Computed values

the dissociation of adsorbed SiCl4 into adsorbed SiCl3 and Cl on the O-covered, Si-terminated Mo3Si(110) surface (16.3 O nm⁻²) (1.35 nm² of surface per periodic cell) was studied in RPBE//rev-vdW-DF2 (remark: the barrier may be too high, as the path starts above the reactants' lowest state; the surface itself rearranges; counts from the reactant's rearranged layer; the top may be too high, as its layer is in a higher form than the reactant's; the search may have missed a lower arrangement of the layer; may include a further rebuilding of the surface; the barrier may be too low, as DFT didn't follow the whole path; a lower path may have been missed), where its transition-state energy relative to the gas-phase reactant equals 2.08 eV.
Within r2SCAN+rVV10//rev-vdW-DF2, (CH3)2NNH2* dissociation into N(CH3)2* and NH2* on Ir(111) with 7.8 preadsorbed NH per nm² (1.03 nm² of surface per periodic cell) (remark: the same calculation in rev-vdW-DF2 missed its lab check on clean surfaces' barriers; the layer has a lower arrangement that the search missed; any barrier to entering the layer is left out) is found to have a transition-state energy relative to the gas-phase reactant of -0.37 eV.
Within rev-vdW-DF2, the reaction Rh(cod)(Cp)* → Rh(cod)* + (Cp)* on Rh(111) precovered with 7.6 CO per nm² (1.57 nm² cell, cod: 1,5-cyclooctadiene) (remark: this method missed its lab check on clean surfaces' barriers; the path may rise further; any barrier to entering the layer is left out; only an estimate, as no saddle converged) is found to have a transition-state energy relative to the gas-phase reactant of -2.05 eV.
the reaction Ru(acac)2(CO)2* → Ru(acac)(CO)2* + acac* on Al-terminated RuAl(100) precovered with 4.3 C2H5 per nm² (1.61 nm² cell, acac: acetylacetonate) was studied in RPBE//rev-vdW-DF2 (remark: any barrier to entering the layer is left out; only an estimate, as no saddle converged; the top lies below the separated reactants or products), where its transition-state energy relative to the gas-phase reactant equals 1.56 eV.
Within rev-vdW-DF2, the reaction HCHO* → CH2* + O* on Ru(0001) precovered with 2.9 tmm per nm² (1.02 nm² cell, tmm: trimethylenemethane) (remark: this method missed its lab check on clean surfaces' barriers; any barrier to entering the layer is left out) is found to have a transition-state energy relative to the gas-phase reactant of 0.00 eV.
Within RPBE//rev-vdW-DF2, dissociation of adsorbed HCl into Cl and H on the mixed Ni/Si-terminated (111) surface of NiSi at a precoverage of 6.9 Cl per nm² (1.16 nm² of surface per periodic cell) is found to have a transition-state energy relative to the gas-phase reactant of 1.06 eV and a change in transition-state energy from the clean surface, with both energies relative to the gas of 0.88 eV.
the reaction Ti(CH3)2Cp2* → Ti(CH3)2(Cp)* + (Cp)* on Si-terminated C54-TiSi2(111) precovered with 8.8 Si per nm² (1.82 nm² of surface per periodic cell) was studied in RPBE//rev-vdW-DF2 (remark: the search may have missed a lower arrangement of the layer), where its transition-state energy relative to the gas-phase reactant equals 1.88 eV.
decomposition of AlH(CH3)2* to Al(CH3)2* + H* on Al/Ni-terminated NiAl(110) preloaded with 3.0 (EtCp)/nm² (1.64 nm² of surface per periodic cell) was studied in r2SCAN+rVV10//rev-vdW-DF2 (remark: the same calculation in rev-vdW-DF2 missed its lab check on clean surfaces' barriers; the layer rearranges into a higher form than its reference, and a lower one may exist; any barrier to entering the layer is left out), where its transition-state energy relative to the gas-phase reactant equals -1.35 eV.
Within RPBE//rev-vdW-DF2, the reaction Al(N(CH3)2)3* → Al(N(CH3)2)2* + N(CH3)2* on Al/Sc-terminated Al3Sc(111) precovered with 2.5 (Cp) per nm² (2.03 nm² of surface per periodic cell) (remark: the surface itself rearranges) is found to have a transition-state energy relative to the gas-phase reactant of 2.20 eV and a change in transition-state energy from the clean surface, with both energies relative to the gas of 1.95 eV.
Within RPBE//rev-vdW-DF2, the RhCl3* → RhCl2* + Cl* step on RhSi(011) with Si termination, MnP prototype, axes b < a < c, and 8.2 I per nm² preadsorbed (1.58 nm² of surface per periodic cell) (remark: the saddle has no imaginary mode on a rigid slab) is found to have a transition-state energy relative to the gas-phase reactant of 0.35 eV and a change in transition-state energy from the clean surface, with both energies relative to the gas of 3.23 eV.
Within RPBE//rev-vdW-DF2, the reaction PtCl2(CO)2* → PtCl(CO)2* + Cl* on Si-terminated PtSi(011) (axes b < a < c) precovered with 17.7 Pt per nm² (1.58 nm² cell) (remark: the surface itself rearranges) is found to have a transition-state energy relative to the gas-phase reactant of -1.00 eV.
Within optB88-vdW//rev-vdW-DF2, the splitting of adsorbed CO into adsorbed carbon and oxygen atoms on the molybdenum (110) surface already carrying 8.9 chlorine atoms per square nanometer (1.12 nm² of surface per periodic cell) (remark: the same calculation in rev-vdW-DF2 missed its lab check on clean surfaces' barriers; the barrier may be too high, as the path starts above the reactants' lowest state; any barrier to entering the layer is left out) is found to have a transition-state energy relative to the gas-phase reactant of 0.46 eV.
Within RPBE//rev-vdW-DF2, the reaction Cu(iPr-amd)* → Cu(CH3CH(CH2)NC(CH3)NCH(CH3)CH3)* + H* on Al-terminated θ-CuAl2(001) precovered with 16.4 H per nm² (1.83 nm² cell, iPr-amd: N,N'-diisopropylacetamidinate) (remark: the surface itself rearranges; the layer rearranges into a higher form than its reference, and a lower one may exist; may include a further rebuilding of the surface; any barrier to entering the layer is left out) is found to have a transition-state energy relative to the gas-phase reactant of -0.15 eV.
Within optB88-vdW//rev-vdW-DF2, the reaction Ti(N(CH3)2)2Cl2* → Ti(CH3NCH2)(N(CH3)2)Cl2* + H* on Al-terminated Al3Ti(110) precovered with 17.1 H per nm² (1.4 nm² of surface per periodic cell) (remark: the same calculation in rev-vdW-DF2 missed its lab check on clean surfaces' barriers; the barrier may be far too high, as the path may not begin at the reactant's lowest pose; the layer rearranges into a higher form than its reference, and a lower one may exist; the search may have missed a lower arrangement of the layer; the barrier may be too low, as DFT didn't follow the whole path) is found to have a transition-state energy relative to the gas-phase reactant of -0.21 eV and a change in transition-state energy from the clean surface, with both energies relative to the gas of 0.36 eV.
Within rev-vdW-DF2, the reaction IrCl3* → IrCl2* + Cl* on Si-terminated IrSi(011) (axes b < a < c) precovered with 3.8 N(CH3)2 per nm² (1.57 nm² of surface per periodic cell) (remark: this method missed its lab check on clean surfaces' barriers; the saddle has no imaginary mode on a rigid slab; the layer rearranges into a higher form than its reference, and a lower one may exist; an earlier saddle may be higher) is found to have a transition-state energy relative to the gas-phase reactant of -4.05 eV.
Within rev-vdW-DF2, the MoO2Cl2* → MoOCl2* + O* step on Si-terminated t-MoSi2(112) at a N(CH3)2 precoverage of 4.0 nm⁻² (1.24 nm² of surface per periodic cell) (remark: this method missed its lab check on clean surfaces' barriers; the surface itself rearranges; any barrier to entering the layer is left out) is found to have a transition-state energy relative to the gas-phase reactant of -2.38 eV.
Si3H8* → SiH3SiH2SiH2* + H* on NbSi2(10-12), Si-terminated, 3.9 N(CH3)2 nm⁻² precoverage (1.53 nm² of surface per periodic cell) was studied in rev-vdW-DF2 (remark: this method missed its lab check on clean surfaces' barriers; the surface itself rearranges; the layer rearranges into a higher form than its reference, and a lower one may exist; any barrier to entering the layer is left out), where its transition-state energy relative to the gas-phase reactant equals -0.42 eV.
the reaction Ni(CH2CHCH2)(Cp)* → Ni(CH2CHCH)(Cp)* + H* on Ni-terminated δ-Ni2Si(100) (axes b < a < c) precovered with 1.9 CH2CHCH2 per nm² (1.05 nm² cell) was studied in rev-vdW-DF2 (remark: this method missed its lab check on clean surfaces' barriers; the layer rearranges into a higher form than its reference, and a lower one may exist), where its transition-state energy relative to the gas-phase reactant equals -1.29 eV.
Within rev-vdW-DF2, the splitting of AlH(CH3)2* into AlH(CH3)* and CH3* on the aluminum-terminated (110) face of Al3Ta already carrying 17.9 adsorbed tantalum atoms per square nanometer (1.4 nm² of surface per periodic cell) (remark: this method missed its lab check on clean surfaces' barriers; the barrier may be too high, as the path starts above the reactants' lowest state; further bonds break past the saddle) is found to have a transition-state energy relative to the gas-phase reactant of -3.30 eV and a change in transition-state energy from the clean surface, with both energies relative to the gas of -2.10 eV.
Si2H6* → SiH3SiH2* + H* on Br-precovered, Si-terminated tetragonal WSi2(112) (6.4 Br/nm²) (1.24 nm² of surface per periodic cell) was studied in r2SCAN+rVV10//rev-vdW-DF2 (remark: the same calculation in rev-vdW-DF2 missed its lab check on clean surfaces' barriers; the layer has a lower arrangement that the search missed; the saddle has no imaginary mode on a rigid slab; the surface itself rearranges; the saddle is mainly another motion than the bond's breaking), where its transition-state energy relative to the gas-phase reactant equals 0.65 eV and its change in transition-state energy from the clean surface, with both energies relative to the gas equals 0.73 eV.
the dissociation of adsorbed TaCl5 into adsorbed TaCl4 and Cl on the Ta-covered, Si-terminated TaSi2(10-12) surface (17.7 Ta nm⁻²) (1.53 nm² of surface per periodic cell) was studied in RPBE//rev-vdW-DF2 (remark: the layer has a lower arrangement that the search missed; the surface itself rearranges), where its transition-state energy relative to the gas-phase reactant equals -3.77 eV and its change in transition-state energy from the clean surface, with both energies relative to the gas equals -3.95 eV.
Within RPBE//rev-vdW-DF2, CH4* dissociation to CH3* + H* on the Ti5Si3(0001) surface exposing both Si and Ti (remark: the program warned about an electronic state) is found to have a transition-state energy relative to the gas-phase reactant of 0.94 eV.